First-principles data

Cs<sub>3</sub>BrI<sub>2</sub> (100) (Cmmm), 12.6 Å thick film by PBEsol → ionization energy 4.83 eV